Simulation summary

Task: estimate the GGA-PBEsol result for ordered InAs₀.₄Sb₀.₆ (space group Imm2) (remark: without LO-TO splitting).
Answer: maximum zone-center phonon frequency (no LO-TO splitting) 208 cm-1

Task: estimate the GGA-PBEsol result for SrMg2Zr2O7 (space group Imm2) (remark: without LO-TO splitting).
Answer: maximum zone-center phonon frequency (no LO-TO splitting) 762 cm-1

Task: estimate the PET-OMat-S (machine-learned potential) result for Zr₂RuSi₂ (space group Immm) (remark: without LO-TO splitting).
Answer: maximum zone-center phonon frequency (no LO-TO splitting) 422 cm-1

Task: estimate the HSE06 result for Y2RuNiZn (space group Imm2) (remark: without LO-TO splitting).
Answer: maximum zone-center phonon frequency (no LO-TO splitting) 205 cm-1

Q: What does vdW-DF2 give for Ca₂In₂S₅ (space group P-3m1) (+0.8% biaxial strain parallel to (0001)) (remark: without LO-TO splitting)?
A: The maximum zone-center phonon frequency (no LO-TO splitting) is 365 cm-1.

Task: estimate the MACE-MPA-0 (machine-learned potential) result for LaZnAl₃ (space group I-4m2) (remark: without LO-TO splitting).
Answer: maximum zone-center phonon frequency (no LO-TO splitting) 357 cm-1

Q: What does r²SCAN give for Y2S2Se (space group Immm) (remark: without LO-TO splitting)?
A: The maximum zone-center phonon frequency (no LO-TO splitting) is 308 cm-1.

Q: What does r²SCAN give for InAl₄N₂P₃ (space group R3m) (+2% biaxial strain parallel to (10-10)) (remark: without LO-TO splitting)?
A: The maximum zone-center phonon frequency (no LO-TO splitting) is 700 cm-1.

Task: estimate the GGA-PBEsol result for rocksalt TiC (space group Fm-3m) (remark: without LO-TO splitting).
Answer: maximum zone-center phonon frequency (no LO-TO splitting) 541 cm-1

Task: estimate the r²SCAN result for Mo₂Ti₃Mn (space group R-3m) (at the lattice parameters of Ta₂Ti₃Mn) (remark: without LO-TO splitting).
Answer: maximum zone-center phonon frequency (no LO-TO splitting) 391 cm-1

Task: estimate the r²SCAN result for HfTa₂WO₁₀ (space group P4) (at the lattice parameters of HfV₂WO₁₀) (remark: without LO-TO splitting).
Answer: maximum zone-center phonon frequency (no LO-TO splitting) 1013 cm-1

Q: What does GGA-PBEsol give for CdAs₂ (space group Pna2₁) (remark: without LO-TO splitting)?
A: The maximum zone-center phonon frequency (no LO-TO splitting) is 259 cm-1.